Calculated properties

crystal & symmetry & case & method & remark & relative energy E_rel vs. the CuPt-type polymorph [meV atom⁻¹] \\
\hline
L10 NiFe & P4/mmm & started as P4/mmm & MEAM (force field) & - & -54.57 \\
PtAu & Pm-3m, No. 221 & - & GGA-PBE & doubtful & 87.29 \\
MgAl & P-6m2, No. 187 & - & DFT-LDA & doubtful: it includes the strain energy of another functional's geometry & 14.85 \\